First-principles data

- Rb2NpO2F4 in C2/m, No. 12: HSE06 calculated min. direct gap 4.21 eV
- thallium(III) fluoride in Pnma, No. 62: r²SCAN hole effective mass along the b axis 3.2 m_e, effective mass of holes in the a direction 21 m_e, hole effective mass along the c axis 41 m_e
- Ca2V(PO4)(P2O7) in P21/c, No. 14: r2SCAN+U shortest P–O bond length 1.49 Å, shortest V–O bond length 1.96 Å, shortest Ca–O bond length 2.31 Å
- Na2CoCuH6 in P-3m1, No. 164: r²SCAN effective mass of holes in the a–b plane 2.7 m_e, hole effective mass along the c axis 0.74 m_e
- TlPdCl6 in C2/m: r2SCAN+rVV10 [10−1]-direction electron mass 1.2 m_e, [101]-direction electron mass 7.1 m_e
- Rb2KZnF6 in I4/m: r²SCAN interband ε2 at 0.5 eV 0.00, interband ε2 at 0.75 eV 0.00, interband ε2 at 1 eV 0.19, interband ε2 at 1.25 eV 1.6, interband ε2 at 1.5 eV 1.2, interband ε2 at 2 eV 0.05
- Rb4Zn7As7 in Cmcm, No. 63: r2SCAN+rVV10 calculated bandgap 0.00 eV
- SrLa2YCo in P4/mmm, No. 123: r²SCAN calculated bandgap 0.00 eV
- Sc4Pd3In in R-3m: r²SCAN C11 159 GPa, C12 89.1 GPa, C13 74.2 GPa, C33 172 GPa, C44 33.9 GPa, C14 1.0 GPa
- Cu2Au5Zn in I4/mmm, No. 139: r²SCAN C11 174 GPa, C12 135 GPa, C13 144 GPa, C33 164 GPa, C44 43.2 GPa, C66 22.6 GPa
- Nb5GaAs2 in I4/mcm: r²SCAN interband ε2 at 0.5 eV 66, interband ε2 at 0.75 eV 49, interband ε2 at 1 eV 44, interband ε2 at 1.25 eV 34, interband ε2 at 1.5 eV 32, interband ε2 at 2 eV 26
- C13H19Cl2NO in P-1, No. 2: r2SCAN+rVV10 energy separation between the two highest valence bands 0.00 eV